DFT results

Q: What does LAK give for W substituting for Si in chalcopyrite MgSiP2 in I-42d (1 in 10) (remark: doubtful: it includes the strain energy of another functional's geometry)?
A: The substitution energy is 2.29 eV.

Task: estimate the optPBE-vdW result for the V_{Ba} (q = 0) defect in Ba-Au-In-Ga compound Ba2Au3InGa4 in P-4m2 (30-atom cell, from the pure elements) (remark: doubtful: it includes the strain energy of another functional's geometry).
Answer: defect formation enthalpy ΔH_f 3.08 eV

Task: estimate the r2SCAN result for the (10-10) facet of kotulskite (palladium monotelluride) in P63/mmc (14.4 Å film).
Answer: surface energy per unit area 0.46 J/m²

Q: What does PBEsol+DMFT give for the (010) facet of Co-Pd-Ni compound Co4PdNi in Amm2 (5.1 Å film)?
A: The max. long-lived d moment (PM state) is 1.755 Bohr magnetons and the largest instantaneous d-shell moment m_inst is 1.932 Bohr magnetons.

Task: estimate the PBEsol+DMFT result for FeSi2 in Cmce.
Answer: max. long-lived d moment (PM state) 0.027 Bohr magnetons and largest instantaneous d-shell moment m_inst 1.554 Bohr magnetons

Q: What does MACE-MPA-0+D3(BJ) (machine-learned potential) give for the V_{Y} (q = 0) defect in K2YScTe4 (potassium yttrium scandium telluride) in P2/m (32-atom cell, from the pure elements)?
A: The defect formation enthalpy ΔH_f is 5.86 eV.

Task: estimate the EAM (force field) result for the Ta-Co-Ni compound TaCo2Ni in I-4m2.
Answer: K_0 218 GPa

Task: estimate the r2SCAN+D3(BJ) result for the (110) facet of Ti-Ru-Pd compound Ti3RuPd4 in P4/mmm (11.2 Å film).
Answer: surface energy per unit area 2.34 J/m²

Q: What does v2-sregTM give for the (100) facet of ZrCoSi (zirconium cobalt silicide) in P4/nmm (9.3 Å film)?
A: The vacuum work function is 3.92 eV.

Task: estimate the HSEsol result for a film with its surfaces parallel to the (010) planes of Mg-Rh-Bi compound Mg5Rh6Bi (about 13 Å thick ({110} on the underlying cubic axes), with Li for the outermost Mg).
Answer: calculated VBM–CBM gap 0.00 eV

Task: estimate the PBEsol result for the Mg-Rh-Hg compound Mg5RhHg in C2/m.
Answer: DOS near E_F (about ±0.4 eV) 0.431 states/eV per atom

Task: estimate the rev-vdW-DF2 result for the (11-20) surface of Au3Sb2 in R-3m (4.0 Å film).
Answer: vacuum work function 4.87 eV